Q: What does PBEsol ΔSCF on r²SCAN+rVV10 geometries give for an Al atom (bonded to 3 C, and to 2 Ge of the surface) of intact adsorbed AlMe3 on adsorbate-free Ge(100) with buckled Ge-Ge dimers in a p(2×2) arrangement (adsorbed at an areal density of 0.78/nm²) (remark: its lab check passed, but had no case like this; its calibration, in a metal, may not carry over; at best metastable, as a reacted form is lower)?
A: The Al 2p3/2 binding energy (referenced to the vacuum level of the adsorbate-free surface, calibrated to one measured line) is 78.23 eV.

Q: What does HSE06 ΔSCF on r²SCAN+rVV10 geometries give for a surface Al atom (bonded to 5 O; 2.5 Å below the adsorbate-free surface's top heavy atom) beside reacted InMe3 (split into C2H6In (on O) and CH3 (on Al)) on bare amorphous Al2O3 substrate (adsorbed at an areal density of 0.90/nm²) (remark: its lab check passed, but had no case like this; one small patch, and a learned potential made the glass; its calibration, in a metal, may not carry over; other products may be lower)?
A: The Al 2p3/2 binding energy (referenced to the vacuum level of the adsorbate-free surface, calibrated to one measured line) is 80.51 eV.

Task: estimate the RPBE ΔSCF on r²SCAN+rVV10 geometries result for an Al atom (bonded to C and 2 Cl, and to 3 Cu of the surface) of intact adsorbed AlMeCl2 on clean Cu(111) surface (adsorbed at an areal density of 1.14/nm²) (remark: its lab check passed, but had no case like this; its calibration, in a metal, may not carry over).
Answer: binding energy of the Al 2p3/2 photoemission line (zero at the Fermi level, calibrated using one measured line) 73.32 eV

Task: estimate the r²SCAN ΔSCF on r²SCAN+rVV10 geometries result for a surface Al atom (bonded to 3 N, and to O of the adsorbate; level with the adsorbate-free surface's top heavy atom; Al-N 1.78 to 1.91 Å, Al-adsorbate O 1.82 Å) beside intact adsorbed Mo(CO)6 on AlN(10-10) (clean surface) (adsorbed at an areal density of 1.08/nm²) (remark: its lab check passed, but had no case like this; its calibration, in a metal, may not carry over; a bond of the surface opens).
Answer: Al 2p3/2 binding energy (referenced to the vacuum level of the adsorbate-free surface, calibrated to one measured line) 77.59 eV

Task: estimate the PBEsol ΔSCF on r²SCAN+rVV10 geometries result for an Al atom (in C2H6Al; bonded to 2 C, and to 2 As of the surface) of the adsorbed product of the step AlMe3 → AlMe2* + Me* on InAs(110) (clean surface) (adsorbed at an areal density of 0.64/nm²) (remark: its lab check passed, but had no case like this; its calibration, in a metal, may not carry over; the product may have lower forms).
Answer: Al 2p3/2 binding energy (referenced to the vacuum level of the adsorbate-free surface, calibrated to one measured line) 77.76 eV

Q: What does PBEsol ΔSCF on r²SCAN+rVV10 geometries give for an Al atom (in C4H10AlO; bonded to O and C, and to 2 O of the surface) of reacted AlMe2(OiPr) (split into C4H10AlO (on Hf and O) and CH3 (on Hf)) on bare monoclinic HfO2(001) (coverage 0.95 per nm²) (remark: its lab check passed, but had no case like this; the surface is metastable, as it has a lower form; its calibration, in a metal, may not carry over; other products may be lower)?
A: The Al 2p3/2 binding energy (referenced to the vacuum level of the adsorbate-free surface, calibrated to one measured line) is 79.08 eV.

Q: What does RPBE ΔSCF on r²SCAN+rVV10 geometries give for a surface Al atom (bonded to 6 Al, and to F of the adsorbate; 0.3 Å above the adsorbate-free surface's top heavy atom; one of 2 alike) beside the adsorbed product of the step WF6 → WF5* + F* on clean Al(111) surface (adsorbed at an areal density of 0.91/nm²) (remark: its lab check passed, but had no case like this; the product may have lower forms)?
A: The binding energy of the Al 2p3/2 photoemission line (zero at the Fermi level, calibrated using one measured line) is 73.29 eV and the Al 2p3/2 core-level shift with respect to the substrate line is 0.65 eV.

Q: What does PBEsol ΔSCF on r²SCAN+rVV10 geometries give for an Al atom (bonded to H and 2 C, and to 2 Ru of the surface) of intact adsorbed AlHMe2 on Ru(0001) with one fcc-bound H atom per top-layer Ru atom (adsorbed at an areal density of 0.99/nm²) (remark: its lab check passed, but had no case like this; its calibration, in a metal, may not carry over; a bond of the surface opens)?
A: The binding energy of the Al 2p3/2 photoemission line (zero at the Fermi level, calibrated using one measured line) is 72.46 eV.

Task: estimate the RPBE ΔSCF on r²SCAN+rVV10 geometries result for an Al atom (bonded to 3 C, and to 3 W of the surface) of intact adsorbed AlEt3 on clean W(110) surface (adsorbed at an areal density of 0.88/nm²) (remark: its lab check passed, but had no case like this; its calibration, in a metal, may not carry over; at best metastable, as a reacted form is lower).
Answer: binding energy of the Al 2p3/2 photoemission line (zero at the Fermi level, calibrated using one measured line) 72.42 eV

Q: What does HSE06 ΔSCF on r²SCAN+rVV10 geometries give for an Al atom (in CH2AlCl; bonded to C and Cl, and to C of the surface) of reacted AlMe2Cl (split into CH2AlCl (on C), CH3 (on C) and H (on C)) on clean diamond C(100)(2×1), symmetric-dimer reconstruction (adsorbed at an areal density of 0.99/nm²) (remark: its lab check passed, but had no case like this; its calibration, in a metal, may not carry over; other products may be lower)?
A: The Al 2p3/2 binding energy (referenced to the vacuum level of the adsorbate-free surface, calibrated to one measured line) is 79.84 eV.

Task: estimate the HSE06 ΔSCF on r²SCAN+rVV10 geometries result for an Al atom (bonded to O and 2 C, and to N of the surface) of intact adsorbed AlMe2(OiPr) on β-Si3N4 (0001) surface without adsorbates (adsorbed at an areal density of 0.67/nm²) (remark: its lab check passed, but had no case like this; the surface is metastable, as it has a lower form; its calibration, in a metal, may not carry over; at best metastable, as a reacted form is lower).
Answer: Al 2p3/2 binding energy (referenced to the vacuum level of the adsorbate-free surface, calibrated to one measured line) 80.84 eV

Task: estimate the PBEsol ΔSCF on r²SCAN+rVV10 geometries result for an Al atom (in C4H10AlO; bonded to O and C, and to 2 Pt of the surface) of the adsorbed product of the step AlMe2(OiPr) → AlMe(OiPr)* + Me* on clean Pt(111) surface (adsorbed at an areal density of 0.94/nm²) (remark: its lab check passed, but had no case like this; the program warned about the relaxation's electronic state; its calibration, in a metal, may not carry over; the product may have lower forms).
Answer: binding energy of the Al 2p3/2 photoemission line (zero at the Fermi level, calibrated using one measured line) 72.41 eV